PBE0-D3(BJ) run on gas-phase reaction HfCp2(OMe)2 → HfCp2(OMe) + OMe (remark: not checked against measurements) finished: BDE_298 = 392.5 kJ mol⁻¹, ΔS of reaction at T = 298 K and p = 1 bar = 174 J/(mol K)